Calculated properties

Crystal, Space group, Case, Theory, Calculated band gap [eV]
Mg3RuPd2Ge3, P-62m, -, DFT (PBEsol), 0.0
calcium triphosphide, -, "(110) thin film, ~11 Å thick", HSE06 hybrid DFT, 0.0
CoNi3, C2/m, -, DFT-LDA, 0.0
ZrSnSiGeO8, I-4m2, -, PBE0, 5.6
Al2GeS, I-42d, -, GW (G0W0@r2SCAN), 1.8
HfTi4N4, I4/m, "(001)-oriented surface, 8.4 Å thin film", EV93, 0.0
CaLa5, P4/mmm, "(110)-oriented surface, 5.1 Å thin film", r2SCAN+SOC, 0.0
TiCr2MnO8, Cm, -, r2SCAN0, 2.6
YbAg2Si2, I4/mmm, "(100)-oriented surface, 4.1 Å thin film", HISS, 0.0
Co3Ni, I4/mmm, "(100) surface, 7.0 Å film", PBEsol+DMFT, 0.0
BaAu2SnSe4, I222, -, HSE06 hybrid DFT, 1.6
HfTa2Al2, P4/mbm, -, HISS, 0.0